Simulation summary

Q: What does r2SCAN+rVV10 shifted to the HSE06 gap give for tetragonal Tl₄OsO₅ in I4?
A: The zero-frequency electronic refractive index is 2.99, the electronic contribution to the dielectric constant is 8.92, the index of refraction n for 589 nm light is 2.09, the optical birefringence (λ → ∞) is 0.537, the birefringence (λ = 589 nm) is 0.638 and the absorption threshold for vertical transitions at α = 1 μm⁻¹ is 1.44 eV.

Task: estimate the r2SCAN+rVV10 shifted to the HSE06 gap result for monoclinic KPuBr₅ in C2/c.
Answer: zero-frequency electronic refractive index 1.96, electronic contribution to the dielectric constant 3.85, index of refraction n for 589 nm light 2.36, optical birefringence (λ → ∞) 0.190, birefringence (λ = 589 nm) 0.700 and absorption threshold for vertical transitions at α = 1 μm⁻¹ 2.08 eV

Q: What does r2SCAN+U shifted to the HSE06 gap give for monoclinic MnGeF₆ in P2₁/c?
A: The zero-frequency electronic refractive index is 1.44, the electronic contribution to the dielectric constant is 2.08, the index of refraction n for 589 nm light is 1.45, the optical birefringence (λ → ∞) is 0.001, the birefringence (λ = 589 nm) is 0.002 and the Abbe's number is 76.

Q: What does r2SCAN+rVV10 shifted to the HSE06 gap give for hexagonal ordered W₀.₂₅Mo₀.₇₅Te₁.₅Se₀.₅ in P6̄m2?
A: The zero-frequency electronic refractive index is 3.84, the electronic contribution to the dielectric constant is 14.7, the index of refraction n for 589 nm light is 4.65, the optical birefringence (λ → ∞) is 0.796, the birefringence (λ = 589 nm) is 1.099 and the absorption threshold for vertical transitions at α = 1 μm⁻¹ is 1.42 eV.

Task: estimate the r2SCAN shifted to the HSE06 gap result for tetragonal KSn in I4₁/acd.
Answer: zero-frequency electronic refractive index 3.26, electronic contribution to the dielectric constant 10.7, index of refraction n for 589 nm light 4.77, optical birefringence (λ → ∞) 0.033, birefringence (λ = 589 nm) 0.113 and absorption threshold for vertical transitions at α = 1 μm⁻¹ 1.49 eV

Task: estimate the r2SCAN shifted to the HSE06 gap result for monoclinic AgAuS₂ in P2₁/c.
Answer: zero-frequency electronic refractive index 3.44, electronic contribution to the dielectric constant 11.8, index of refraction n for 589 nm light 4.37, optical birefringence (λ → ∞) 1.101, birefringence (λ = 589 nm) 2.232 and absorption threshold for vertical transitions at α = 1 μm⁻¹ 1.39 eV

Q: What does r2SCAN shifted to the HSE06 gap give for orthorhombic Sm₂SiO₄Se in Pbcm?
A: The zero-frequency electronic refractive index is 2.18, the electronic contribution to the dielectric constant is 4.73, the index of refraction n for 589 nm light is 2.26, the optical birefringence (λ → ∞) is 0.034, the birefringence (λ = 589 nm) is 0.032 and the Abbe's number is 20.

Q: What does r2SCAN+rVV10 shifted to the HSE06 gap give for Fr2TlScCl6 in Fm-3m?
A: The zero-frequency electronic refractive index is 1.79, the electronic contribution to the dielectric constant is 3.21, the index of refraction n for 589 nm light is 1.83, the Abbe's number is 29, the absorption threshold for vertical transitions at α = 1 μm⁻¹ is 4.76 eV and the computed energy difference ΔE (absorption onset minus band gap) is 0.20 eV.

Q: What does r2SCAN shifted to the HSE06 gap give for monoclinic SrCuScS₃ in P2₁/m?
A: The zero-frequency electronic refractive index is 2.49, the electronic contribution to the dielectric constant is 6.19, the index of refraction n for 589 nm light is 2.70, the optical birefringence (λ → ∞) is 0.172, the birefringence (λ = 589 nm) is 0.293 and the absorption threshold for vertical transitions at α = 1 μm⁻¹ is 2.34 eV.

Task: estimate the r2SCAN+rVV10 shifted to the HSE06 gap result for CoVSe3 in Ama2.
Answer: zero-frequency electronic refractive index 4.38, electronic contribution to the dielectric constant 19.2, index of refraction n for 589 nm light 2.95, optical birefringence (λ → ∞) 1.513, birefringence (λ = 589 nm) 0.732 and absorption threshold for vertical transitions at α = 1 μm⁻¹ 0.96 eV

Q: What does r2SCAN+rVV10 shifted to the HSE06 gap give for triclinic CaAsSe₃ in P1?
A: The zero-frequency electronic refractive index is 2.98, the electronic contribution to the dielectric constant is 8.87, the index of refraction n for 589 nm light is 3.63, the optical birefringence (λ → ∞) is 0.592, the birefringence (λ = 589 nm) is 0.997 and the absorption threshold for vertical transitions at α = 1 μm⁻¹ is 1.92 eV.

Q: What does r2SCAN+rVV10 shifted to the HSE06 gap give for trigonal CsSrSbBr₆ in P312?
A: The zero-frequency electronic refractive index is 1.89, the electronic contribution to the dielectric constant is 3.57, the index of refraction n for 589 nm light is 1.98, the optical birefringence (λ → ∞) is 0.005, the birefringence (λ = 589 nm) is 0.010 and the Abbe's number is 13.

Task: estimate the r2SCAN+rVV10 shifted to the HSE06 gap result for cubic Fr₂KTbI₆ in Fm3̄m (remark: 4f levels left out).
Answer: zero-frequency electronic refractive index 1.85, electronic contribution to the dielectric constant 3.42, index of refraction n for 589 nm light 1.90, Abbe's number 21, absorption threshold for vertical transitions at α = 1 μm⁻¹ 4.53 eV and computed energy difference ΔE (absorption onset minus band gap) 0.19 eV

Task: estimate the r2SCAN shifted to the HSE06 gap result for monoclinic Na₂Zn(OH)₄ in P2₁/c.
Answer: zero-frequency electronic refractive index 1.55, electronic contribution to the dielectric constant 2.41, index of refraction n for 589 nm light 1.57, optical birefringence (λ → ∞) 0.021, birefringence (λ = 589 nm) 0.021 and Abbe's number 50

Task: estimate the r2SCAN shifted to the HSE06 gap result for tetragonal NaTlCdF₆ in P4₂nm.
Answer: zero-frequency electronic refractive index 1.53, electronic contribution to the dielectric constant 2.33, index of refraction n for 589 nm light 1.54, optical birefringence (λ → ∞) 0.031, birefringence (λ = 589 nm) 0.032 and Abbe's number 44

Q: What does r2SCAN+rVV10 shifted to the HSE06 gap give for orthorhombic RbCeCdTe₃ in Cmcm?
A: The zero-frequency electronic refractive index is 2.36, the electronic contribution to the dielectric constant is 5.55, the index of refraction n for 589 nm light is 2.50, the optical birefringence (λ → ∞) is 0.098, the birefringence (λ = 589 nm) is 0.127 and the absorption threshold for vertical transitions at α = 1 μm⁻¹ is 3.26 eV.

Q: What does r2SCAN shifted to the HSE06 gap give for monoclinic CaGe(PO₄)₂ in C2/m?
A: The zero-frequency electronic refractive index is 1.67, the electronic contribution to the dielectric constant is 2.79, the index of refraction n for 589 nm light is 1.68, the optical birefringence (λ → ∞) is 0.037, the birefringence (λ = 589 nm) is 0.038 and the Abbe's number is 74.

Q: What does r2SCAN shifted to the HSE06 gap give for MgNb2Co3Bi3 in Cc?
A: The zero-frequency electronic refractive index is 4.43, the electronic contribution to the dielectric constant is 19.6, the index of refraction n for 589 nm light is 6.25, the optical birefringence (λ → ∞) is 0.017, the birefringence (λ = 589 nm) is 0.315 and the absorption threshold for vertical transitions at α = 1 μm⁻¹ is 1.55 eV.

Task: estimate the r2SCAN+U shifted to the HSE06 gap result for triclinic Mg₄FeO₅ in P1̄.
Answer: zero-frequency electronic refractive index 1.80, electronic contribution to the dielectric constant 3.23, index of refraction n for 589 nm light 1.82, optical birefringence (λ → ∞) 0.012, birefringence (λ = 589 nm) 0.014 and Abbe's number 40

Task: estimate the r2SCAN+rVV10 shifted to the HSE06 gap result for monoclinic RaIrCl₆ in C2/c.
Answer: zero-frequency electronic refractive index 2.22, electronic contribution to the dielectric constant 4.92, index of refraction n for 589 nm light 2.18, optical birefringence (λ → ∞) 0.463, birefringence (λ = 589 nm) 0.471 and absorption threshold for vertical transitions at α = 1 μm⁻¹ 1.34 eV

Task: estimate the r2SCAN shifted to the HSE06 gap result for Cs2ZrF6 in P-3m1.
Answer: zero-frequency electronic refractive index 1.51, electronic contribution to the dielectric constant 2.28, index of refraction n for 589 nm light 1.52, optical birefringence (λ → ∞) 0.017, birefringence (λ = 589 nm) 0.018 and Abbe's number 84

Task: estimate the r2SCAN+rVV10 shifted to the HSE06 gap result for NaTlOsCl6 in C2.
Answer: zero-frequency electronic refractive index 2.02, electronic contribution to the dielectric constant 4.09, index of refraction n for 589 nm light 2.17, optical birefringence (λ → ∞) 0.062, birefringence (λ = 589 nm) 0.226 and absorption threshold for vertical transitions at α = 1 μm⁻¹ 1.59 eV

Q: What does r2SCAN+U shifted to the HSE06 gap give for triclinic SrCo₂(PO₄)₂ in P1̄?
A: The zero-frequency electronic refractive index is 1.72, the electronic contribution to the dielectric constant is 2.96, the index of refraction n for 589 nm light is 1.74, the optical birefringence (λ → ∞) is 0.033, the birefringence (λ = 589 nm) is 0.036 and the Abbe's number is 57.

Task: estimate the r2SCAN+rVV10 shifted to the HSE06 gap result for tetragonal CuAlBr₄ in P4̄2c.
Answer: zero-frequency electronic refractive index 1.86, electronic contribution to the dielectric constant 3.46, index of refraction n for 589 nm light 1.90, optical birefringence (λ → ∞) 0.009, birefringence (λ = 589 nm) 0.012 and Abbe's number 32